Computed values

| crystal | system | method | result |
|---|---|---|---|
| the first intermediate in the aqueous cleavage of the Si-N bond of Si(NH2)F2-NHSiH3 (a cluster model of silicon nitride) by H2F3⁻ | 3 further explicit waters, etchant at 1 mol/L, associative path; at this point: adduct | B3LYP-D4/C-PCM | Si–N distance to the leaving group 1.738 Å |
| first intermediate in the aqueous cleavage of the Si-N bond of SiF3-NHCH3 (a cluster model of SiCN) by F⁻ | 3 further explicit waters, etchant at 1 mol/L, associative path; at this point: adduct | B3LYP-D4/C-PCM | Si–N distance to the leaving group 1.726 Å |
| the third intermediate in the aqueous cleavage of the Si-N bond of Si(SiH3)2(NH2)-NHSiH3 (a cluster model of silicon-rich nitride) by OH⁻ | 3 further explicit waters, etchant at 1 mol/L, associative path; at this point: adduct | B3LYP-D4/C-PCM | Si–N distance to the leaving group 1.849 Å |
| the second transition state in the aqueous cleavage of the Si-N bond of Si(CH3)2(NH2)-NHSiH3 (a cluster model of SiCN) by HO2⁻ (keeping its O-O bond) | 3 further explicit waters, etchant at 1 mol/L, associative path; at this point: Si-N breaks and H transfer | B3LYP-D4/C-PCM | Si–N distance to the leaving group 2.034 Å; imaginary frequency (absolute value) 958 1/cm |
| third transition state in the aqueous cleavage of the Si-N bond of Si(NH2)2(OH)-N(SiH3)2 (a cluster model of silicon nitride) by HF with HCl | 3 further explicit waters, etchant at 1 mol/L, its parts already together, associative path; at this point: Si-O forms | B3LYP-D4/C-PCM | Si–N distance to the leaving group 1.746 Å; imaginary frequency (absolute value) 56 1/cm; bond-forming Si–O distance 2.811 Å; angle of the bond being formed to the leaving-group bond 172 degrees |
| third transition state in the aqueous cleavage of the Si-N bond of SiCl(OH)2-NHSiH3 (a cluster model of nitride with leftover Cl) by two HF | 3 further explicit waters, etchant at 1 mol/L, its parts already together, associative path; at this point: Si-N breaks | B3LYP-D4/C-PCM | Si–N distance to the leaving group 2.667 Å; imaginary frequency (absolute value) 56 1/cm |
| the third transition state in the aqueous cleavage of the Si-N bond of Si(OH)F2-NHSiH3 (a cluster model of silicon nitride) by HO2⁻ (keeping its O-O bond) | 3 further explicit waters, etchant at 1 mol/L, associative path; at this point: H transfer | B3LYP-D4/C-PCM | Si–N distance to the leaving group 2.036 Å; imaginary frequency (absolute value) 644 1/cm |
| first intermediate in the aqueous cleavage of the Si-N bond of Si(CH3)2(NH2)-NHSiH3 (a cluster model of SiCN) by HF with H3PO4 | 3 further explicit waters, etchant at 1 mol/L, its parts already together, associative path; at this point: adduct | B3LYP-D4/C-PCM | Si–N distance to the leaving group 1.766 Å; length of the new Si-F bond 1.785 Å; angle between the newly bound group and the leaving group at the reaction center 90 degrees |
| TS2 of aqueous Si-N scission by HF2⁻ (silicon nitride modeled as the cluster Si(NH2)2(OH)-NHSiH3) | no further explicit waters, etchant at 1 mol/L, associative path; at this point: H transfer | B3LYP-D4/C-PCM | Si–N distance to the leaving group 1.774 Å; imaginary frequency (absolute value) 498 1/cm |
| INT1 of the H3O⁺-assisted cleavage of the Si-N bond by H3PO4 in the Si₃N₄ cluster model Si(NH2)2(OH)-N(SiH3)2 in water | 3 further explicit waters, etchant at 1 mol/L, its parts already together, associative path; at this point: adduct | B3LYP-D4/C-PCM | Si–N distance to the leaving group 1.749 Å |
| intermediate of the gas-phase reaction Mo(N(CH3)2)4 + cyclo[NHSiH2NHSiH2] → Mo(NHSiH2NHSiH2N(CH3)2)(N(CH3)2)3 | singlet, whose only reacting bonds are the old Mo-N and the old Si-N and the new Si-N, off the path; second reactant: a molecular model of a silazane ring of two Si; surface modeled: silicon nitride | ωB97X-D3(BJ) | Si–N distance (bond formed in the reaction) 1.80 Å; Mayer bond order of the Si–N bond formed in the reaction 0.88 |
| second transition state in the aqueous cleavage of the Si-N bond of SiH3-NHSiH3 (a cluster model of hydrogen-rich nitride or polysilazane) by H3PO4 | 3 further explicit waters, etchant at 1 mol/L, associative path; at this point: Si-N breaks | B3LYP-D4/C-PCM | Si–N distance to the leaving group 3.006 Å; imaginary frequency (absolute value) 89 1/cm |
| second intermediate in the aqueous cleavage of the Si-N bond of Si(OSi(OH)3)(OH)2-NHSiH3 (a cluster model of nitride with silica on it) by HO2⁻ (keeping its O-O bond) | 3 further explicit waters, etchant at 1 mol/L, associative path; at this point: adduct | B3LYP-D4/C-PCM | Si–N distance to the leaving group 1.998 Å |
| the first transition state in the aqueous cleavage of the Si-N bond of Si(NH2)(OH)2-NHSiH3 (a cluster model of silicon nitride) by HF2⁻ with NH4⁺ | 3 further explicit waters, etchant at 1 mol/L, its parts already together, associative path; at this point: Si-F forms | B3LYP-D4/C-PCM | Si–N distance to the leaving group 1.699 Å; imaginary frequency (absolute value) 91 1/cm; bond-forming Si–F distance 2.621 Å; angle of the bond being formed to the leaving-group bond 79 degrees |
| the intermediate in the aqueous cleavage of the Si-N bond of Si(NH2)3-NH2 (a cluster model of silicon nitride) by acid hydrolysis with H3O⁺ | no further explicit waters, etchant at 1 mol/L, associative path; at this point: adduct | B3LYP-D4/C-PCM | Si–N distance to the leaving group 1.963 Å; length of the new Si-O bond 1.682 Å; angle between the newly bound group and the leaving group at the reaction center 87 degrees |